Computed values

Crystal	System	Functional	Remark	Result
bare Cu(111) surface	reaction Ir(MeCp)(chd) → Ir(MeCp)* + chd* (Ir(MeCp)(chd) = (1,3-cyclohexadiene)(methylcyclopentadienyl)iridium), 0.88 nm² periodic slab, gas held at 10 Pa	transition-state theory on rev-vdW-DF2//r2SCAN+rVV10	this method missed its lab check on sticking probabilities; with estimated vibrations	common logarithm of the forward reaction rate coefficient (per second, from the adsorbed state) at 250 °C 3.8
hydroxylated monoclinic ZrO2(-111) with 4.5 bridging OH nm⁻²	reaction MoO2(acac)2 → MoO2(acac)* + acac* (MoO2(acac)2 = bis(acetylacetonato)dioxomolybdenum), 1.33 nm² periodic slab, gas held at 10 Pa	transition-state theory on optB88-vdW//r2SCAN+rVV10	r2SCAN+rVV10 missed its lab check on sticking probabilities; a lower path may exist; includes a rearrangement of the surface; the saddle may be that of another motion; with estimated vibrations	common logarithm of the forward reaction rate coefficient (per second, from the adsorbed state) at 250 °C 6.6
bare Ru(10-10) surface	reaction [C5H14NSi]* + Hf(NMe2)4 → NMe2* + [C5H14NSi]Hf(NMe2)3* (Hf(NMe2)4 = tetrakis(dimethylamido)hafnium) at a full inhibitor layer of (dimethylamino)trimethylsilane (bound by SiMe3(NMe2) → SiC5H14N* + ½ H2; 2.2 per nm²), 0.92 nm² periodic slab, gas held at 10 Pa	transition-state theory on rev-vdW-DF2//r2SCAN+rVV10	not checked against measurements; a structure isn't fully relaxed; crowded by its periodic images; from a constrained structure, not a true saddle; its electronic state is in doubt; r2SCAN+rVV10's magnetism here may be an artefact; with estimated vibrations	common logarithm of the forward reaction rate coefficient (per second, from the adsorbed state) at 250 °C -25.4
bare W(110) surface	reaction Si(OH)(OtBu)3 → Si(OH)(OtBu)2* + OtBu* (Si(OH)(OtBu)3 = tris(tert-butoxy)(hydroxy)silane) at a full inhibitor layer of butanethiol (bound by BuSH → C4H9S* + ½ H2; 6.1 per nm²), 1.48 nm² periodic slab, gas held at 10 Pa	transition-state theory on rev-vdW-DF2//r2SCAN+rVV10	not checked against measurements; a surface atom is drawn up, over an unknown barrier; from a constrained structure, not a true saddle; with estimated vibrations	common logarithm of the forward reaction rate coefficient (per second, from the adsorbed state) at 250 °C -114.3
a-HfO2 with a surface OH coverage of 6.7 per nm²	reaction O-H* + HfCp(OMe)3 → O-Hf(OMe)3* + CpH (HfCp(OMe)3 = (cyclopentadienyl)trimethoxohafnium) at a full inhibitor layer of aniline (bound by aniline + OH* → C6H6N* + H2O; 4.2 per nm²), less one molecule per cell,, 1.19 nm² periodic slab, gas held at 10 Pa	transition-state theory on optB88-vdW//r2SCAN+rVV10	not checked against measurements; a higher saddle may lie on the way; one patch of a glass that a learned potential made; the top may be a constrained point on the way into the layer; with estimated vibrations	common logarithm of the forward reaction rate coefficient (per second, from the adsorbed state) at 250 °C -2.0
bare amorphous Al2O3 substrate	reaction HfCl4 → HfCl3* + Cl* at a full inhibitor layer of aniline (bound by aniline → C6H6N* + H*; 2.7 per nm²), 1.11 nm² periodic slab, gas held at 10 Pa	transition-state theory on rev-vdW-DF2//r2SCAN+rVV10	not checked against measurements; one patch of a glass that a learned potential made; with estimated vibrations	common logarithm of the forward reaction rate coefficient (per second, from the adsorbed state) at 250 °C -5.9
bare Mo(110) surface	reaction Si(OH)(OtBu)3 → Si(OH)(OtBu)2* + OtBu* (Si(OH)(OtBu)3 = tris(tert-butoxy)(hydroxy)silane) at a full inhibitor layer of butanethiol (bound by BuSH → C4H9S* + ½ H2; 5.9 per nm²), less one molecule per cell,, 1.54 nm² periodic slab, gas held at 10 Pa	transition-state theory on optB88-vdW//r2SCAN+rVV10	not checked against measurements; a structure isn't fully relaxed; a surface atom is drawn up, over an unknown barrier; from a constrained structure, not a true saddle; the inhibitors move aside, over an unknown barrier; with estimated vibrations	common logarithm of the forward reaction rate coefficient (per second, from the adsorbed state) at 250 °C -67.2
non-crystalline Si3N4 with 4.3 surface NH2 and 4.3 surface NH per square nanometer	reaction [C6H12BO2]* + Ru(tmm)(CO)3 → [C6H12BO2]Ru(tmm)(CO)2* + CO (Ru(tmm)(CO)3 = tricarbonyl(trimethylenemethane)ruthenium) at a full inhibitor layer of pinacolborane (bound by HBpin + H* → BC6H12O2* + H2; 1.7 per nm²), less one molecule per cell,, 1.16 nm² periodic slab, gas held at 10 Pa	transition-state theory on optB88-vdW//r2SCAN+rVV10	not checked against measurements; its edge-sharing tetrahedra may be unusually reactive; one patch of a glass that a learned potential made; the slab has a lower form; with estimated vibrations	common logarithm of the forward reaction rate coefficient (per second, from the adsorbed state) at 250 °C -5.4
non-crystalline RuO2 skin on Ru(0001) carrying 3.8 OH groups per nm² (native oxide of ruthenium, modelled)	reaction HfCpCl3 → Hf(C5H5)Cl2* + Cl* (HfCpCl3 = trichloro(cyclopentadienyl)hafnium), 1.57 nm² periodic slab, gas held at 10 Pa	transition-state theory on optB88-vdW//r2SCAN+rVV10	r2SCAN+rVV10 missed its lab check on sticking probabilities; a structure isn't fully relaxed; an unconfirmed saddle; includes a change of the surface's moments; its electronic state is in doubt; one patch of a glass that a learned potential made; with estimated vibrations	common logarithm of the forward reaction rate coefficient (per second, from the adsorbed state) at 250 °C 10.6
wurtzite CoO(0001) with 5.7 bridging OH per nm² (a model of cobalt's native oxide)	reaction O-[C6H11]* + MoO2Cl2 → O-MoOCl2(O[C6H11])* at a full inhibitor layer of 3-hexyne (bound by hexyne + H* → C6H11*; 2.8 per nm²), less one molecule per cell,, 1.40 nm² cell, gas at 10 Pa	transition-state theory on HSE06-D3(BJ)//r2SCAN+rVV10	not checked against measurements; an unconfirmed saddle; its electronic state is in doubt; with estimated vibrations	common logarithm of the forward reaction rate coefficient (per second, from the adsorbed state) at 400 °C -5.9
amorphous SiO2 with 4.1 OH per nm²	reaction O-H* + Ir(MeCp)(chd) → O-Ir(MeCp)(chd·H)* (Ir(MeCp)(chd) = (1,3-cyclohexadiene)(methylcyclopentadienyl)iridium) at a full inhibitor layer of (dimethylamino)trimethylsilane (bound by SiMe3(NMe2) + H* → SiC3H9* + C2H7N; 2.8 per nm²), less one molecule per cell,, 1.45 nm² cell, gas at 10 Pa	transition-state theory on ωB97M-V//r2SCAN+rVV10	not checked against measurements; one patch of a glass that a learned potential made; the slab has a lower form; with estimated vibrations	common logarithm of the forward reaction rate coefficient (per second, from the adsorbed state) at 250 °C -7.9
bare Co(0001)	reaction Hf(NMe2)4 → Hf(NMe2)3* + NMe2* (Hf(NMe2)4 = tetrakis(dimethylamido)hafnium) at a full inhibitor layer of butanal (bound by butanal → C4H7O* + ½ H2; 6.1 per nm²), less one molecule per cell,, 1.47 nm² cell, gas at 10 Pa	transition-state theory on optB88-vdW//r2SCAN+rVV10	not checked against measurements; a structure isn't fully relaxed; from a constrained structure, not a true saddle; the reference layer relaxed to a lower form; with estimated vibrations	common logarithm of the forward reaction rate coefficient (per second, from the adsorbed state) at 250 °C -27.2
Ge(100)-(2×1):H with one H per dimer atom	reaction Si2H6 → SiH3* + SiH3*, 1.28 nm² periodic slab, gas held at 10 Pa	transition-state theory on HSE06-D3(BJ)//r2SCAN+rVV10	r2SCAN+rVV10 missed its lab check on sticking probabilities; a lower path may exist; with estimated vibrations	common logarithm of the forward reaction rate coefficient (per second, from the adsorbed state) at 250 °C -12.0
Si(100)-(2×1), with one OH and one H on each dimer, and every OH on the same side of the row	reaction O-H* + Hf(MeCp)2Me(OMe) → O-Hf(MeCp)2(OMe)* + CH4 (Hf(MeCp)2Me(OMe) = methoxo(methyl)bis(methylcyclopentadienyl)hafnium), 1.18 nm² cell, gas at 10 Pa	transition-state theory on ωB97M-V//r2SCAN+rVV10	r2SCAN+rVV10 missed its lab check on sticking probabilities; with estimated vibrations	common logarithm of the forward reaction rate coefficient (per second, from the adsorbed state) at 250 °C 5.1
amorphous WO3 slab with a surface OH density of 4.1 per nm², modeling the native oxide on tungsten	reaction [C2H5O]* + MoCl5 → Cl* + [C2H5O]MoCl4 at a full inhibitor layer of ethanol (bound by EtOH + OH* → C2H5O* + H2O; 3.4 per nm²), less one molecule per cell,, 1.46 nm² periodic slab, gas held at 10 Pa	transition-state theory on optB88-vdW//r2SCAN+rVV10	not checked against measurements; a higher saddle may lie on the way; a lower path may exist; an unconfirmed saddle; one patch of a glass that a learned potential made; with estimated vibrations	common logarithm of the forward reaction rate coefficient (per second, from the adsorbed state) at 400 °C -0.2
bare TiN(100)	reaction [C6H13BO2]* + Ru(tmm)(CO)3 → [C6H13BO2]Ru(tmm)(CO)2* + CO (Ru(tmm)(CO)3 = tricarbonyl(trimethylenemethane)ruthenium) at a full inhibitor layer of pinacolborane (bound by HBpin → HBpin*; 2.2 per nm²), less one molecule per cell,, 1.78 nm² cell, gas at 10 Pa	transition-state theory on rev-vdW-DF2//r2SCAN+rVV10	not checked against measurements; from a constrained structure, not a true saddle; its electronic state is in doubt; with estimated vibrations	common logarithm of the forward reaction rate coefficient (per second, from the adsorbed state) at 250 °C -13.5
bare C54-TiSi2(001)	reaction Hf(NMe2)4 → C8H23HfN4* + H* (by C-H scission; Hf(NMe2)4 = tetrakis(dimethylamido)hafnium) at a full inhibitor layer of acetylacetone (enol) (bound by Hacac → C5H7O2* + H*; 2.6 per nm²), 1.57 nm² cell, gas at 10 Pa	transition-state theory on r2SCAN+rVV10	not checked against measurements; the slab has a lower form; with estimated vibrations	common logarithm of the forward reaction rate coefficient (per second, from the adsorbed state) at 250 °C -8.2; log10 of the fraction of impinging molecules that react at 250 °C -21.5
Si0.5Ge0.5(100)-(2×1), with one H on each dimer atom	reaction MoO2Cl2 → MoO2Cl* + Cl* (opening one of the surface's Si-Ge bonds), 1.22 nm² cell, gas at 10 Pa	transition-state theory on HSE06-D3(BJ)//r2SCAN+rVV10	r2SCAN+rVV10 missed its lab check on sticking probabilities; one random arrangement of the alloy; with estimated vibrations	common logarithm of the forward reaction rate coefficient (per second, from the adsorbed state) at 250 °C -3.2